Computed values

TiS2 (space group P-3m1), +3% biaxial strain in the (0001) plane, other dimensions held; LDA (VWN); mean Fermi velocity ⟨vF⟩ 2.814 10⁵ m/s
rock-salt silver fluoride (space group Fm-3m), uniaxially strained by -2.4% along [001]; GGA-PBEsol; mean Fermi velocity ⟨vF⟩ 2.369 10⁵ m/s
zirconium diselenide (space group Fm-3m); r²SCAN; mean Fermi velocity ⟨vF⟩ 3.333 10⁵ m/s
AuSbS2 (space group C2/m), at p = 2 GPa; SCAN (remark: doubtful); mean Fermi velocity ⟨vF⟩ 9.182 10⁵ m/s
Ag3Sb (space group P-6m2); vdW-DF2 (remark: doubtful); mean Fermi velocity ⟨vF⟩ 8.958 10⁵ m/s
PtHg2 (space group P4/mmm), uniaxially strained by -1.5% along [110]; r²SCAN (remark: doubtful); mean Fermi velocity ⟨vF⟩ 9.522 10⁵ m/s
Cu3Au-type PdCu3, biaxially strained by +2% in the (001) plane; r²SCAN (remark: doubtful); mean Fermi velocity ⟨vF⟩ 7.520 10⁵ m/s
ordered Hf0.5Zr0.5N (space group P-6m2), biaxially strained by +2.25% in the (10-10) plane; GGA-PBE (remark: doubtful); mean Fermi velocity ⟨vF⟩ 4.677 10⁵ m/s
WC-type vanadium nitride; GGA-PBEsol; mean Fermi velocity ⟨vF⟩ 2.502 10⁵ m/s
Heusler FeCo2In; r²SCAN; mean Fermi velocity ⟨vF⟩ 4.297 10⁵ m/s; largest local spin magnetic moment μ_spin 2.994 μ_B
HfMoN2 (space group P-3m1), +2.25% strain along [1-100], no Poisson relaxation; r²SCAN (remark: doubtful); mean Fermi velocity ⟨vF⟩ 3.412 10⁵ m/s
VMoN2 (space group P4/mmm), at p = 3 GPa; revTPSS (remark: doubtful); mean Fermi velocity ⟨vF⟩ 3.887 10⁵ m/s; largest local spin magnetic moment μ_spin 0.859 μ_B
ordered Zr0.5Ti0.5Si (space group Pmm2), at p = 10 GPa; r²SCAN (remark: doubtful); mean Fermi velocity ⟨vF⟩ 5.269 10⁵ m/s
ordered Si0.5Sn0.5 (space group Pm-3m); GGA-PBEsol; mean Fermi velocity ⟨vF⟩ 13.62 10⁵ m/s; energy per atom referenced to the P3m1 structure 227.9 meV atom⁻¹
Ta2ZnSn (space group Pmmm), +1.6% biaxial strain in the (001) plane; GGA-PBE (remark: doubtful); mean Fermi velocity ⟨vF⟩ 4.376 10⁵ m/s
Ru3Ir (space group Pmm2); r²SCAN+rVV10 (remark: doubtful); mean Fermi velocity ⟨vF⟩ 5.636 10⁵ m/s
EuGeN2 (space group P3m1), fixed EuSiN2 cell; SCAN; mean Fermi velocity ⟨vF⟩ 1.407 10⁵ m/s; largest local spin magnetic moment μ_spin 6.588 μ_B
Ag3In (space group Cmmm); LAK (remark: doubtful); mean Fermi velocity ⟨vF⟩ 11.94 10⁵ m/s
selenium (space group C2/m), at p = 1 GPa; LDA; mean Fermi velocity ⟨vF⟩ 5.657 10⁵ m/s
ordered EuSe0.5Te0.5 (space group P4/mmm); GGA-PBEsol; mean Fermi velocity ⟨vF⟩ 1.418 10⁵ m/s; largest local spin magnetic moment μ_spin 6.590 μ_B
PdPtSeTe (space group Pmm2); LDA; mean Fermi velocity ⟨vF⟩ 3.899 10⁵ m/s
AuAg3 (space group Cmmm); LDA (remark: doubtful); mean Fermi velocity ⟨vF⟩ 11.36 10⁵ m/s
ordered Mo0.5W0.5 (space group Pm-3m), fixed NbW cell; GGA-PBEsol (remark: doubtful); mean Fermi velocity ⟨vF⟩ 5.329 10⁵ m/s
Cr2MnFe (space group P4/mmm); LDA (remark: doubtful); mean Fermi velocity ⟨vF⟩ 1.965 10⁵ m/s
Ca3Pb (space group Pm-3m); GGA-PBE; mean Fermi velocity ⟨vF⟩ 2.403 10⁵ m/s
ScPtSn2 (space group P4/mmm), on the lattice of LuPtSn2; GGA-PBEsol (remark: doubtful); mean Fermi velocity ⟨vF⟩ 6.042 10⁵ m/s
InGaNSb (space group P3m1); GGA-PBE (remark: doubtful); mean Fermi velocity ⟨vF⟩ 4.005 10⁵ m/s
face-centered cubic silver; TPSS; mean Fermi velocity ⟨vF⟩ 14.28 10⁵ m/s; direction-averaged Drude plasma frequency 9.253 eV; orientation-averaged ρλ product 8.338 10⁻¹⁶ Ω m²; vs experiment: plasma energy 9.2 eV (Drude fit with constant interband permittivity)
RhCo (space group P-6m2), +2% biaxial strain in the (0001) plane; GGA-PBE; mean Fermi velocity ⟨vF⟩ 3.656 10⁵ m/s; spin polarization ratio near the Fermi energy -30.27 %; largest local spin magnetic moment μ_spin 2.057 μ_B; E_strain 12.32 meV atom⁻¹; mean in-plane normal stress in the tension-positive convention 7.868 GPa
HfMo (space group P-6m2); LAK (remark: doubtful); mean Fermi velocity ⟨vF⟩ 3.131 10⁵ m/s
ScTaMnCo (space group P4mm); GGA-PBE; mean Fermi velocity ⟨vF⟩ 2.927 10⁵ m/s; largest local spin magnetic moment μ_spin 0.406 μ_B
Ti2GeSi (space group P4/mmm), at 8 GPa; GGA-PBE (remark: doubtful); mean Fermi velocity ⟨vF⟩ 3.818 10⁵ m/s